beta-gallia (C2/m), Li on the Ga site (LiGa), Ga site with O coordination number 6 and average bond distance 2.00 Å, supercell moment 1 μB for charge -1, 0 μB for charge -2, metastable atomic arrangement for charge -1 | DD-r²SCAN (remark: the host also self-traps holes; such values missed their lab check) | vertical optical emission energy, defect to valence band, charge -2 before capture: 1.00 eV | vertical excitation energy from the VBM to the defect level, initial charge state -1: 3.49 eV
a-Al2O3 with a surface OH coverage of 7.2 per nm², reaction EtI → I* + C2H5* (EtI = iodoethane), 10 Pa gas pressure, 1.11 nm² cell | transition-state theory on rev-vdW-DF2//r²SCAN+rVV10 (remark: this method missed its lab check on sticking probabilities; one patch of a glass that a learned potential made; other bonds change too; the slab has a lower form; with estimated vibrations) | log k (base 10, k in s⁻¹) for the surface reaction from the adsorbed state at 250 °C: -0.3
normal-density amorphous SiO2 generated by bond switching, reaction Si-O + NH3 → Si-NH2 + H-O of one molecule with one Si-O bond, a single typical 1.61 Å bond between the attacked Si (bound to 4 O) and the leaving O (bound to 2 Si, bond angle 132°) | rev-vdW-DF2 on r²SCAN+rVV10 geometries (remark: barely checked against measurements; the glass is a bond-switching model; probably about 0.2 eV too low, to judge by coupled cluster on molecules; the attacked bond doesn't fully break) | ETS (vs. free gas + empty glass): 1.71 eV | E_act with respect to the molecule's most favorable state next to the bond: 1.89 eV
germanium, F-vacancy pair (F_i–V_Ge), total magnetization (μB): 2 for q = -1, 1 for q = -2 | hybrid DFT (HSE06) (remark: the spin is unsure) | (2−/−) level relative to the valence band maximum: 0.55 eV | (2−/−) level's depth below the conduction band minimum: 0.24 eV